Computed values

Calculations on 1T-NbSe2 (P-3m1) (+5.4% shear strain between [11-20] and [0001]) with vdW-DF-C09 yield a density of states N(E) averaged over approximately E_F ± 0.2 eV of 0.579 states/eV per atom, a Fermi-surface average of v_F of 4.805 10⁵ m/s, an elastic strain energy of 4.393 meV/atom and a shear component of the stress tensor of 1.188 GPa. Calculations on Ga₂AlMo₃Sb₃ (Fmm2, #42) with PBEsol yield a density of states N(E) averaged over approximately E_F ± 0.2 eV of 0.163 states/eV per atom. With LDA, we obtain for XA-type CoFe₂Si ((001) biaxial strain, ε = +0.75%) a density of states N(E) averaged over approximately E_F ± 0.2 eV of 0.598 states/eV per atom, a Fermi-surface average of v_F of 3.066 10⁵ m/s, a spin polarization ratio near the Fermi energy of 1.30 %, a maximum local spin moment of 2.456 μB, an elastic strain energy of 0.782 meV/atom and a direction-averaged in-plane stress σ_ip (positive for tension) of 1.796 GPa. Calculations on NiLa (Cmcm, #63) with HISS+SOC yield a density of states N(E) averaged over approximately E_F ± 0.2 eV of 0.651 states/eV per atom and a Fermi-surface average of v_F of 4.631 10⁵ m/s. Calculations on CuCaGeSi₂ (I4mm, #107) (lattice parameters set to CaPtGeSi₂ values) with r²SCAN yield a density of states N(E) averaged over approximately E_F ± 0.2 eV of 0.194 states/eV per atom, an orientationally averaged unscreened plasma frequency of 5.444 eV, an ab-plane unscreened plasma frequency of 6.460 eV, a c-axis Drude plasma frequency of 2.332 eV, a (ρλ)_avg over directions of 19.28 10⁻¹⁶ Ω m² and a basal-plane ρλ of 14.23 10⁻¹⁶ Ω m². With PBEsol, we obtain for Ir₂SrO₆ (P3̄1m, #162) (+5.4% shear deformation between [112̄0] and [11̄00]) a density of states N(E) averaged over approximately E_F ± 0.2 eV of 0.897 states/eV per atom, a maximum local spin moment of 0.000 μB, an elastic strain energy of 4.456 meV/atom, a shear component of the stress tensor of 1.941 GPa and a spin polarization ratio near the Fermi energy of 2.22 %. With r²SCAN, we obtain for GaPdAg (P6̄m2, #187) (lattice parameters set to MgPdGa values) a density of states N(E) averaged over approximately E_F ± 0.2 eV of 0.328 states/eV per atom, a Fermi-surface average of v_F of 9.578 10⁵ m/s, an orientationally averaged unscreened plasma frequency of 7.559 eV, an ab-plane unscreened plasma frequency of 8.191 eV, a c-axis Drude plasma frequency of 6.100 eV and a (ρλ)_avg over directions of 9.456 10⁻¹⁶ Ω m². With PBEsol, we obtain for Al₃GaN₂Sb₂ (Cmm2, #35) a density of states N(E) averaged over approximately E_F ± 0.2 eV of 0.233 states/eV per atom.